pristine ruthenium (0001) substrate, surface Ru atom (bonded to 9 Ru, and to C of the adsorbate; 0.1 Å above the adsorbate-free surface's top heavy atom) beside intact adsorbed CO2, coverage 0.99 per nm² / PBEsol ΔSCF on r²SCAN+rVV10 geometries / core-level Ru 3d5/2 binding energy (from the Fermi level, calibrated to one measured line): 279.72 eV / core-level Ru 3d5/2 binding-energy shift (relative to the substrate's own line): -0.27 eV